DFT results

Q: What does transition-state theory with Eckart tunneling on PBE0-D3(BJ)//ωB97X-D3(BJ) give for the gas-phase ligand exchange Cu(iPr-amd) + AlH(CH3)2 → CuH + Al(iPr-amd)(CH3)2 (iPr-amd: N,N'-diisopropylacetamidinate) (remark: not checked against measurements; in ωB97M-V at 300 °C it's limited by collisions, so only an upper bound; overstated, as the saddle lies below the reactants)?
A: The common logarithm of the high-pressure limiting rate coefficient in cm³ molecule⁻¹ s⁻¹ at 100 °C is -9.5, the common logarithm of the high-pressure limiting rate coefficient in cm³ molecule⁻¹ s⁻¹ at 200 °C is -9.4, the common logarithm of the high-pressure limiting rate coefficient in cm³ molecule⁻¹ s⁻¹ at 300 °C is -9.4 and the common logarithm of the high-pressure limiting rate coefficient in cm³ molecule⁻¹ s⁻¹ at 400 °C is -9.4.

Task: estimate the transition-state theory with Eckart tunneling on PBE0-D3(BJ)//ωB97X-D3(BJ) result for the gas-phase reaction CoCp(CO)2 + Si(CH3)(OSiH3)3 → Co(CH3)(CO)2 + Si(OSiH3)3(cyclo[CHCHCHCHCH]) (second reactant: a molecular model of a methyl; surface modeled: a low-k organosilicate) (remark: not checked against measurements; needs a change of spin, so may be far slower).
Answer: log10 of the high-pressure-limit rate constant (cm³ molecule⁻¹ s⁻¹) for the triplet pathway at 100 °C -50.2, log10 of the high-pressure-limit rate constant (cm³ molecule⁻¹ s⁻¹) for the triplet pathway at 200 °C -43.0, log10 of the high-pressure-limit rate constant (cm³ molecule⁻¹ s⁻¹) for the triplet pathway at 300 °C -38.2 and log10 of the high-pressure-limit rate constant (cm³ molecule⁻¹ s⁻¹) for the triplet pathway at 400 °C -34.8

Q: What does transition-state theory with Eckart tunneling on r2SCAN-D4//ωB97X-D3(BJ) give for the gas-phase abstraction Ti(N(CH3)2)4 + CH3 → Ti(CH3NCH2)(N(CH3)2)3 + CH4 (remark: not checked against measurements)?
A: The common logarithm of the high-pressure limiting rate coefficient in cm³ molecule⁻¹ s⁻¹ at 100 °C is -14.4, the common logarithm of the high-pressure limiting rate coefficient in cm³ molecule⁻¹ s⁻¹ at 200 °C is -14.0, the common logarithm of the high-pressure limiting rate coefficient in cm³ molecule⁻¹ s⁻¹ at 300 °C is -13.8 and the common logarithm of the high-pressure limiting rate coefficient in cm³ molecule⁻¹ s⁻¹ at 400 °C is -13.6.

Task: estimate the transition-state theory with Eckart tunneling on ωB97M-V//ωB97X-D3(BJ) result for the gas-phase addition reaction Rh[MeC(NMe)2](CO)2 + HCl → RhH[MeC(NMe)2]Cl(CO)2 (Me-amd: N,N'-dimethylacetamidinate) (remark: this method missed its lab check on rates; may be far slower at low pressure).
Answer: common logarithm of the high-pressure limiting rate coefficient in cm³ molecule⁻¹ s⁻¹ at 100 °C -23.7, common logarithm of the high-pressure limiting rate coefficient in cm³ molecule⁻¹ s⁻¹ at 200 °C -21.6, common logarithm of the high-pressure limiting rate coefficient in cm³ molecule⁻¹ s⁻¹ at 300 °C -20.2 and common logarithm of the high-pressure limiting rate coefficient in cm³ molecule⁻¹ s⁻¹ at 400 °C -19.2

Task: estimate the transition-state theory with Eckart tunneling on CCSD(T)//ωB97X-D3(BJ) result for vapor-phase SiH2 insertion into a bond of RhCl3 producing Rh(SiH2Cl)Cl2 (remark: the same calculation in ωB97M-V missed its lab check on rates; in ωB97M-V at 300 °C it's limited by collisions, so only an upper bound; a ground state's spin is unsure; needs a change of spin, so may be far slower; overstated, as the saddle lies below the reactants; may be far slower at low pressure; its basis overbinds saddles with such heavy atoms, so the barrier is probably too low).
Answer: log10 of the high-pressure rate constant k_∞ (cm³ molecule⁻¹ s⁻¹) on the singlet potential energy surface at T = 100 °C -9.4, log10 of the high-pressure rate constant k_∞ (cm³ molecule⁻¹ s⁻¹) on the singlet potential energy surface at T = 200 °C -9.3, log10 of the high-pressure rate constant k_∞ (cm³ molecule⁻¹ s⁻¹) on the singlet potential energy surface at T = 300 °C -9.3 and log10 of the high-pressure rate constant k_∞ (cm³ molecule⁻¹ s⁻¹) on the singlet potential energy surface at T = 400 °C -9.2

Q: What does transition-state theory with Eckart tunneling on PBE0-D3(BJ)//ωB97X-D3(BJ) give for the gas-phase protolysis Ni(CH2CHCH2)Cp + CH3OH → Ni(CH3O)Cp + CH3CHCH2 (remark: the same calculation in ωB97M-V missed its lab check on rates; needs a change of spin, so may be far slower)?
A: The log10 of the high-pressure-limit rate constant (cm³ molecule⁻¹ s⁻¹) for the triplet pathway at 100 °C is -19.5, the log10 of the high-pressure-limit rate constant (cm³ molecule⁻¹ s⁻¹) for the triplet pathway at 200 °C is -18.2, the log10 of the high-pressure-limit rate constant (cm³ molecule⁻¹ s⁻¹) for the triplet pathway at 300 °C is -17.3 and the log10 of the high-pressure-limit rate constant (cm³ molecule⁻¹ s⁻¹) for the triplet pathway at 400 °C is -16.7.

Q: What does transition-state theory with Eckart tunneling on PBE0-D3(BJ)//ωB97X-D3(BJ) give for the gas-phase abstraction CuCl + SiH3 → Cu + SiH3Cl (remark: not checked against measurements; in ωB97M-V at 300 °C it's limited by collisions, so only an upper bound; overstated, as the saddle lies below the reactants)?
A: The common logarithm of the high-pressure limiting rate coefficient in cm³ molecule⁻¹ s⁻¹ at 100 °C is -9.3, the common logarithm of the high-pressure limiting rate coefficient in cm³ molecule⁻¹ s⁻¹ at 200 °C is -9.3, the common logarithm of the high-pressure limiting rate coefficient in cm³ molecule⁻¹ s⁻¹ at 300 °C is -9.3 and the common logarithm of the high-pressure limiting rate coefficient in cm³ molecule⁻¹ s⁻¹ at 400 °C is -9.2.

Task: estimate the transition-state theory with Eckart tunneling on ωB97M-V//ωB97X-D3(BJ) result for vapor-phase SiF2 insertion into a bond of SiHCl3 producing SiHCl2SiClF2 (remark: this method missed its lab check on rates; may be far slower at low pressure).
Answer: common logarithm of the high-pressure limiting rate coefficient in cm³ molecule⁻¹ s⁻¹ at 100 °C -24.9, common logarithm of the high-pressure limiting rate coefficient in cm³ molecule⁻¹ s⁻¹ at 200 °C -22.7, common logarithm of the high-pressure limiting rate coefficient in cm³ molecule⁻¹ s⁻¹ at 300 °C -21.3 and common logarithm of the high-pressure limiting rate coefficient in cm³ molecule⁻¹ s⁻¹ at 400 °C -20.2

Q: What does transition-state theory with Eckart tunneling on PW6B95-D3(BJ)//ωB97X-D3(BJ) give for the gas-phase abstraction Ru(dmbd)(CO)3 + NH2 → Ru(CH3C(CH2)C(CH2)CH2)(CO)3 + NH3 (dmbd: 2,3-dimethylbutadiene) (remark: not checked against measurements)?
A: The common logarithm of the high-pressure limiting rate coefficient in cm³ molecule⁻¹ s⁻¹ at 100 °C is -15.5, the common logarithm of the high-pressure limiting rate coefficient in cm³ molecule⁻¹ s⁻¹ at 200 °C is -15.1, the common logarithm of the high-pressure limiting rate coefficient in cm³ molecule⁻¹ s⁻¹ at 300 °C is -14.8 and the common logarithm of the high-pressure limiting rate coefficient in cm³ molecule⁻¹ s⁻¹ at 400 °C is -14.6.

Q: What does transition-state theory with Eckart tunneling on ωB97M-V//ωB97X-D3(BJ) give for the reaction GeCl4(g) + Si2H6(g) → GeCl3SiH3(g) + SiH3Cl(g) (remark: not checked against measurements)?
A: The common logarithm of the high-pressure limiting rate coefficient in cm³ molecule⁻¹ s⁻¹ at 100 °C is -45.3, the common logarithm of the high-pressure limiting rate coefficient in cm³ molecule⁻¹ s⁻¹ at 200 °C is -38.7, the common logarithm of the high-pressure limiting rate coefficient in cm³ molecule⁻¹ s⁻¹ at 300 °C is -34.4 and the common logarithm of the high-pressure limiting rate coefficient in cm³ molecule⁻¹ s⁻¹ at 400 °C is -31.3.

Q: What does transition-state theory with Eckart tunneling on ωB97M-V//ωB97X-D3(BJ) give for the gas-phase ligand exchange SiH3N(CH3)2 + SiH3N(CH3)2 → SiH2(N(CH3)2)2 + SiH4 (remark: not checked against measurements)?
A: The common logarithm of the high-pressure limiting rate coefficient in cm³ molecule⁻¹ s⁻¹ at 100 °C is -26.6, the common logarithm of the high-pressure limiting rate coefficient in cm³ molecule⁻¹ s⁻¹ at 200 °C is -24.5, the common logarithm of the high-pressure limiting rate coefficient in cm³ molecule⁻¹ s⁻¹ at 300 °C is -23.0 and the common logarithm of the high-pressure limiting rate coefficient in cm³ molecule⁻¹ s⁻¹ at 400 °C is -22.0.

Task: estimate the transition-state theory with Eckart tunneling on r2SCAN-D4//ωB97X-D3(BJ) result for the gas-phase protolysis SiHCl3 + CH3OH → SiCl3OCH3 + H2 (remark: the same calculation in ωB97M-V missed its lab check on rates).
Answer: common logarithm of the high-pressure limiting rate coefficient in cm³ molecule⁻¹ s⁻¹ at 100 °C -28.2, common logarithm of the high-pressure limiting rate coefficient in cm³ molecule⁻¹ s⁻¹ at 200 °C -25.4, common logarithm of the high-pressure limiting rate coefficient in cm³ molecule⁻¹ s⁻¹ at 300 °C -23.5 and common logarithm of the high-pressure limiting rate coefficient in cm³ molecule⁻¹ s⁻¹ at 400 °C -22.1

Q: What does transition-state theory with Eckart tunneling on PW6B95-D3(BJ)//ωB97X-D3(BJ) give for the gas-phase reaction Si(OCH3)3(CH2CH2CH3) + SiF(OSiH3)3 → SiF(OCH3)2(CH2CH2CH3) + Si(OCH3)(OSiH3)3 (second reactant: a molecular model of a fluoride; surface modeled: silica) (remark: not checked against measurements; part of the path wasn't followed, so the barrier may be higher)?
A: The common logarithm of the high-pressure limiting rate coefficient in cm³ molecule⁻¹ s⁻¹ at 100 °C is -26.4, the common logarithm of the high-pressure limiting rate coefficient in cm³ molecule⁻¹ s⁻¹ at 200 °C is -24.6, the common logarithm of the high-pressure limiting rate coefficient in cm³ molecule⁻¹ s⁻¹ at 300 °C is -23.4 and the common logarithm of the high-pressure limiting rate coefficient in cm³ molecule⁻¹ s⁻¹ at 400 °C is -22.4.

Task: estimate the transition-state theory with Eckart tunneling on PBE0-D3(BJ)//ωB97X-D3(BJ) result for the bimolecular oxidative-addition reaction between PtCl2(CO)(g) and SiH4(g) producing PtH(SiH3)Cl2(CO)(g) (remark: the same calculation in ωB97M-V missed its lab check on rates; in ωB97M-V at 300 °C it's limited by collisions, so only an upper bound; part of the path wasn't followed, so the barrier may be higher; overstated, as the saddle lies below the reactants; may be far slower at low pressure).
Answer: common logarithm of the high-pressure limiting rate coefficient in cm³ molecule⁻¹ s⁻¹ at 100 °C -9.4, common logarithm of the high-pressure limiting rate coefficient in cm³ molecule⁻¹ s⁻¹ at 200 °C -9.3, common logarithm of the high-pressure limiting rate coefficient in cm³ molecule⁻¹ s⁻¹ at 300 °C -9.3 and common logarithm of the high-pressure limiting rate coefficient in cm³ molecule⁻¹ s⁻¹ at 400 °C -9.3

Q: What does transition-state theory with Eckart tunneling on PW6B95-D3(BJ)//ωB97X-D3(BJ) give for the gas-phase oxidative addition Ir(acac)(cod) + NH3 → IrH(acac)(NH2)(cod) (acac: acetylacetonate, cod: 1,5-cyclooctadiene) (remark: the same calculation in ωB97M-V missed its lab check on rates; may be far slower at low pressure)?
A: The common logarithm of the high-pressure limiting rate coefficient in cm³ molecule⁻¹ s⁻¹ at 100 °C is -33.9, the common logarithm of the high-pressure limiting rate coefficient in cm³ molecule⁻¹ s⁻¹ at 200 °C is -29.6, the common logarithm of the high-pressure limiting rate coefficient in cm³ molecule⁻¹ s⁻¹ at 300 °C is -26.7 and the common logarithm of the high-pressure limiting rate coefficient in cm³ molecule⁻¹ s⁻¹ at 400 °C is -24.7.

Task: estimate the transition-state theory with Eckart tunneling on r2SCAN-D4//ωB97X-D3(BJ) result for the gas-phase protolysis MoO2Br2 + (CH3)2NNH2 → MoO2(CH3N(CH3)NH)Br + HBr (remark: the same calculation in ωB97M-V missed its lab check on rates).
Answer: common logarithm of the high-pressure limiting rate coefficient in cm³ molecule⁻¹ s⁻¹ at 100 °C -16.5, common logarithm of the high-pressure limiting rate coefficient in cm³ molecule⁻¹ s⁻¹ at 200 °C -16.4, common logarithm of the high-pressure limiting rate coefficient in cm³ molecule⁻¹ s⁻¹ at 300 °C -16.3 and common logarithm of the high-pressure limiting rate coefficient in cm³ molecule⁻¹ s⁻¹ at 400 °C -16.2

Task: estimate the transition-state theory with Eckart tunneling on PW6B95-D3(BJ)//ωB97X-D3(BJ) result for the gas-phase abstraction WH2Cp2 + CH3 → WHCp2 + CH4 (remark: not checked against measurements; strong spin-orbit coupling is left out).
Answer: common logarithm of the high-pressure limiting rate coefficient in cm³ molecule⁻¹ s⁻¹ at 100 °C -13.0, common logarithm of the high-pressure limiting rate coefficient in cm³ molecule⁻¹ s⁻¹ at 200 °C -12.8, common logarithm of the high-pressure limiting rate coefficient in cm³ molecule⁻¹ s⁻¹ at 300 °C -12.6 and common logarithm of the high-pressure limiting rate coefficient in cm³ molecule⁻¹ s⁻¹ at 400 °C -12.5

Task: estimate the transition-state theory with Eckart tunneling on PW6B95-D3(BJ)//ωB97X-D3(BJ) result for the gas-phase protolysis MoH2Cp2 + N2H4 → MoH2(NH2NH)Cp + CpH (remark: the same calculation in ωB97M-V missed its lab check on rates).
Answer: common logarithm of the high-pressure limiting rate coefficient in cm³ molecule⁻¹ s⁻¹ at 100 °C -37.2, common logarithm of the high-pressure limiting rate coefficient in cm³ molecule⁻¹ s⁻¹ at 200 °C -32.4, common logarithm of the high-pressure limiting rate coefficient in cm³ molecule⁻¹ s⁻¹ at 300 °C -29.3 and common logarithm of the high-pressure limiting rate coefficient in cm³ molecule⁻¹ s⁻¹ at 400 °C -27.0

Task: estimate the transition-state theory with Eckart tunneling on ωB97M-V//ωB97X-D3(BJ) result for the gas-phase oxidative addition Pt(acac)2 + HCl → PtH(acac)2Cl (acac: acetylacetonate) (remark: this method missed its lab check on rates; a far lower saddle may exist; may be far slower at low pressure).
Answer: common logarithm of the high-pressure limiting rate coefficient in cm³ molecule⁻¹ s⁻¹ at 100 °C -52.8, common logarithm of the high-pressure limiting rate coefficient in cm³ molecule⁻¹ s⁻¹ at 200 °C -44.3, common logarithm of the high-pressure limiting rate coefficient in cm³ molecule⁻¹ s⁻¹ at 300 °C -38.7 and common logarithm of the high-pressure limiting rate coefficient in cm³ molecule⁻¹ s⁻¹ at 400 °C -34.8

Q: What does transition-state theory with Eckart tunneling on CCSD(T)//ωB97X-D3(BJ) (ωB97X-V for some structures) give for the gas-phase reaction MoOF4 + cyclo[CH2SiH2CH2SiH2] → MoO(CH2SiH2CH2SiH2F)F3 (second reactant: a molecular model of a carbosilane ring of two Si; surface modeled: a low-k organosilicate) (remark: not checked against measurements; its basis overbinds saddles with such heavy atoms, so the barrier is probably too low)?
A: The common logarithm of the high-pressure limiting rate coefficient in cm³ molecule⁻¹ s⁻¹ at 100 °C is -25.9, the common logarithm of the high-pressure limiting rate coefficient in cm³ molecule⁻¹ s⁻¹ at 200 °C is -23.5, the common logarithm of the high-pressure limiting rate coefficient in cm³ molecule⁻¹ s⁻¹ at 300 °C is -21.9 and the common logarithm of the high-pressure limiting rate coefficient in cm³ molecule⁻¹ s⁻¹ at 400 °C is -20.7.

Q: What does transition-state theory with Eckart tunneling on PW6B95-D3(BJ)//ωB97X-D3(BJ) give for the gas-phase oxidative addition Mo(CH2CHCH2)Cp(CO) + CH3OH → MoH(CH2CHCH2)(CH3O)Cp(CO) (remark: the same calculation in ωB97M-V missed its lab check on rates; part of the path wasn't followed, so the barrier may be higher; may be far slower at low pressure)?
A: The common logarithm of the high-pressure limiting rate coefficient in cm³ molecule⁻¹ s⁻¹ at 100 °C is -17.1, the common logarithm of the high-pressure limiting rate coefficient in cm³ molecule⁻¹ s⁻¹ at 200 °C is -16.7, the common logarithm of the high-pressure limiting rate coefficient in cm³ molecule⁻¹ s⁻¹ at 300 °C is -16.4 and the common logarithm of the high-pressure limiting rate coefficient in cm³ molecule⁻¹ s⁻¹ at 400 °C is -16.2.

Task: estimate the transition-state theory with Eckart tunneling on PBE0-D3(BJ)//ωB97X-D3(BJ) result for the gas-phase formation of RhI(CO)2 and CH3CHCH2 from Rh(CH2CHCH2)(CO)2 and HI by protonolysis (remark: the same calculation in ωB97M-V missed its lab check on rates).
Answer: common logarithm of the high-pressure limiting rate coefficient in cm³ molecule⁻¹ s⁻¹ at 100 °C -16.3, common logarithm of the high-pressure limiting rate coefficient in cm³ molecule⁻¹ s⁻¹ at 200 °C -15.8, common logarithm of the high-pressure limiting rate coefficient in cm³ molecule⁻¹ s⁻¹ at 300 °C -15.5 and common logarithm of the high-pressure limiting rate coefficient in cm³ molecule⁻¹ s⁻¹ at 400 °C -15.2

Q: What does transition-state theory with Eckart tunneling on ωB97M-V//ωB97X-D3(BJ) give for the protonolysis reaction Rh(CH2CHCH2)3 + (CH3)3CNH2 → Rh((CH3)3CNH)(CH2CHCH2)2 + CH3CHCH2 in the gas phase (remark: this method missed its lab check on rates)?
A: The common logarithm of the high-pressure limiting rate coefficient in cm³ molecule⁻¹ s⁻¹ at 100 °C is -29.0, the common logarithm of the high-pressure limiting rate coefficient in cm³ molecule⁻¹ s⁻¹ at 200 °C is -26.4, the common logarithm of the high-pressure limiting rate coefficient in cm³ molecule⁻¹ s⁻¹ at 300 °C is -24.6 and the common logarithm of the high-pressure limiting rate coefficient in cm³ molecule⁻¹ s⁻¹ at 400 °C is -23.4.

Task: estimate the transition-state theory with Eckart tunneling on ωB97M-V//ωB97X-D3(BJ) result for the gas-phase reaction HfCp2Cl2 + cyclo[NHSiH2NHSiH2] → Hf(NHSiH2NHSiH2(cyclo[CHCHCHCHCH]))CpCl2 (second reactant: a molecular model of a silazane ring of two Si; surface modeled: silicon nitride) (remark: not checked against measurements; a structure keeps a stray imaginary mode).
Answer: common logarithm of the high-pressure limiting rate coefficient in cm³ molecule⁻¹ s⁻¹ at 100 °C -30.2, common logarithm of the high-pressure limiting rate coefficient in cm³ molecule⁻¹ s⁻¹ at 200 °C -27.2, common logarithm of the high-pressure limiting rate coefficient in cm³ molecule⁻¹ s⁻¹ at 300 °C -25.3 and common logarithm of the high-pressure limiting rate coefficient in cm³ molecule⁻¹ s⁻¹ at 400 °C -23.9